According to HSE06, O_i in low-density a-InGaZnO$_4$ (ρ = 5.24 g/cm³) (at a site where it rests at charge 0 as a peroxide ion, with O bonded to Ga at 1.93 Å, Zn at 2.25 Å, In at 2.48 Å, and O bonded to Zn at 2.11 Å, In at 2.15 Å, Zn at 2.38 Å) (remark: a learned potential made the glass; not checked against measurements, and a related check on crystals missed; the RPA puts such levels lower in energy; one site in one model; includes a lasting rearrangement of the glass) has a transition level ε(0/2-) measured down from the CBM of 1.29 eV.
According to HSE06, the Ta interstitial (Ta$_{i}$) in rhombohedral LiNbO$_3$ (R3c, rhombohedral) (remark: a lower state may be missing; spin-orbit coupling matters here, and is left out; less sure for a partly filled d or f shell; a charge may not be stable; the host's gap is unsure; the guest may have taken a host atom's site; this method missed its lab check) has a transition level ε(4+/3+) measured down from the CBM of 0.79 eV.
According to HISS, interstitial H in amorphous In-Ti-O with an In/Ti atomic ratio of 5/1 (155-atom sample no. 2) (remark: a learned potential made the glass; not checked against measurements) has a (+1/-1) CTL below the CBM (minimum-energy site for each charge, hydridic H only at -1) of -0.68 eV and a defect level +1/-1 below E$_C$ (positive = below the CBM), with each charge state at its minimum-energy site of -0.15 eV.
At the HSE06 (relaxed in HSE06) level, interstitial H in amorphous In-Si-O with an In/Si atomic ratio of 14/1 (152-atom sample no. 4) (remark: a learned potential made the glass; not checked against measurements; the RPA puts such levels lower in energy) shows a (+1/-1) CTL below the CBM (minimum-energy site for each charge, hydridic H only at -1) of -1.41 eV and a defect level +1/-1 below E$_C$ (positive = below the CBM), with each charge state at its minimum-energy site of -0.87 eV.
According to HSE06, F on O's site in amorphous Ga-Zn oxide (Ga:Zn = 2:1) (at an O site originally bonded to Ga at 1.82 Å, Ga at 1.95 Å, Zn at 1.98 Å) (remark: a learned potential made the glass; not checked against measurements; one site in one model; includes a lasting rearrangement of the glass) has a transition level ε(1+/1-) measured down from the CBM of -0.15 eV.
At the DD-RSH-CAM level, the Ru interstitial (Ru$_{i}$) in 2H-MoS$_2$ (P6$_3$/mmc, hexagonal) (remark: a lower state may be missing; less sure for a partly filled d or f shell; this method missed its lab check) shows a transition level ε(0/1-) measured down from the CBM of 0.47 eV.
At the r²SCAN level, interstitial H in amorphous In-Hf-Zn oxide (In:Hf:Zn = 3:1:2) (mean over samples) (remark: a learned potential made the glass; not checked against measurements; the RPA puts such levels lower in energy; some of its traps are shallow in r2SCAN, and may ionise in a larger cell) shows a defect level +1/-1 below E$_C$ (positive = below the CBM), with each charge state at its minimum-energy site of -0.51 eV.
According to HISS, interstitial O in a non-crystalline In-Ga-Zn mixed oxide (In:Ga:Zn = 1:1:2 by moles of metal) (at a site where it rests at charge 0 as a peroxide ion, with O bonded to Ga at 1.97 Å, Ga at 2.05 Å, and O bonded to Ga at 1.92 Å, Zn at 1.95 Å) (remark: a learned potential made the glass; not checked against measurements, and a related check on crystals missed; a single hole may be bound too weakly; one site in one model; includes a lasting rearrangement of the glass; a lower form of another sort isn't counted) has a transition level ε(1-/2-) measured down from the CBM of 1.86 eV and a transition level ε(1-/2-) measured from the VBM of 1.57 eV.
According to DD-PBE0, V_O in a-In-Zn-O (In:Zn = 1:3) (153-atom sample no. 1) (remark: a learned potential made the glass; not checked against measurements) has a defect level +2/0 below E$_C$ (positive = below the CBM), with each charge state at its minimum-energy site of -0.16 eV.
At the HISS level, interstitial O in amorphous In-Zn-O with an In/Zn atomic ratio of 5/1 (at a site where it rests at charge 0 as a peroxide ion, with O bonded to In at 2.19 Å, In at 2.20 Å, In at 2.64 Å, and O bonded to In at 2.13 Å, In at 2.29 Å) (remark: a learned potential made the glass; not checked against measurements, and a related check on crystals missed; one site in one model; includes a lasting rearrangement of the glass) shows a transition level ε(0/2-) measured down from the CBM of 0.96 eV and a transition level ε(0/2-) measured from the VBM of 1.84 eV.
At the HISS level, V_O in a-In-Nb-O (In:Nb = 5:1) (mean over sites) (remark: a learned potential made the glass; not checked against measurements; single trapped electrons weren't searched, and may be lower in hybrids; at some sites another trap is over 1 eV lower) shows a +2/0 charge transition level below the conduction-band edge, without any site change between charge states of 0.13 eV.
According to r²SCAN, interstitial O in amorphous In-Ga-Zn oxide (In:Ga:Zn = 1:3:2) (at a site where it rests at charge 0 as a peroxide ion, with O bonded to Ga at 1.92 Å, Zn at 2.12 Å, and O bonded to Ga at 1.89 Å, Zn at 2.00 Å) (remark: a learned potential made the glass; not checked against measurements, and a related check on crystals missed; a single hole may be bound too weakly; one site in one model; includes a lasting rearrangement of the glass) has a transition level ε(1-/2-) measured down from the CBM of 1.25 eV and a transition level ε(1-/2-) measured from the VBM of 0.38 eV.